First-principles data

crystal; space group; theory; result
rhombohedral Sn2GaRh4Y; No. 166; r2SCAN meta-GGA; "mean Bader charge (Y) 1.72 e; mean Bader charge (Rh) -0.82 e; mean Bader charge (Ga) 0.65 e; mean Bader charge (Sn) 0.45 e"
trigonal Mo3YLiO8; No. 156; r2SCAN+U; "field gradient Vzz (Mo) -14.8 ×10²¹ V/m²; field gradient's asymmetry (Mo) 0.24; quadrupole coupling size (Mo) 7.88 MHz; highest NQR line (Mo) 2.34 MHz"
cubic Cd2MgYb; No. 225; r2SCAN meta-GGA; "interband ε2 (3 eV) 11; interband ε2 (5 eV) 3.5"
tetragonal NiMg30CaO32; No. 123; r2SCAN+U; "nearest neighbours (Mg–O) 2.01 Å; nearest neighbours (Ni–O) 2.10 Å; nearest neighbours (Ca–O) 2.22 Å"
tetragonal Zn2AuTa; No. 99; r2SCAN meta-GGA; "colour CIELAB (L*) 79; colour CIELAB (a*) 0.00; colour CIELAB (b*) 5; colour CIELAB (C*) 5"
trigonal Rb3Br2Cl; No. 164; HSE06 hybrid DFT; computed band gap 5.63 eV
triclinic CoFe3V2P6O24; No. 1; r2SCAN+U; bulk modulus 156 GPa
W4Fe3; P6/mmm; r2SCAN meta-GGA; resistivity times mean free path along worst axis 17.3 ×10⁻¹⁶ Ω m²
Ac4O2S3F2; P-3m1; r2SCAN meta-GGA; volume 21.9 Å³/atom
orthorhombic MoMnTeO6; No. 18; r2SCAN+U+rVV10; "electron mass within layers 1.1 m_e; electron density of states mass 2.2 m_e; effective density of conduction states at 300 K 8e+19 per cm³; distance to the next conduction band of its spin 0.02 eV; hole mass 6.5 m_e; hole mass within layers 4.8 m_e"
tetragonal CuRh2Ni; No. 119; r2SCAN meta-GGA; "states at the Fermi level per eV per atom of its element (Ni 3d) 1.08; states at the Fermi level per eV per atom of its element (Rh 4d) 1.47; states at the Fermi level per eV per atom of its element (Cu 3d) 0.50"
hexagonal Zr4GaN3; No. 194; r2SCAN meta-GGA; bulk modulus 194 GPa
BaCa2Zn; I4/mmm; r2SCAN meta-GGA; resistivity times mean free path along worst axis 36.1 ×10⁻¹⁶ Ω m²
monoclinic RhCo3Sb4; No. 10; r2SCAN meta-GGA; "states at the Fermi level per eV per atom of its element (Co 3d) 0.73; states at the Fermi level per eV per atom of its element (Rh 4d) 0.40; states at the Fermi level per eV per atom of its element (Sb 5s) 0.029; states at the Fermi level per eV per atom of its element (Sb 5p) 0.26"
monoclinic GaAu6Hf2; No. 12; r2SCAN meta-GGA; "reflectance (450 nm) 50 %; reflectance (550 nm) 51 %; reflectance (633 nm) 55 %; reflectance (650 nm) 55 %"
tetragonal GaMnNi2; No. 139; r2SCAN meta-GGA; mean interband ε2 from 800 to 2500 nm 8.9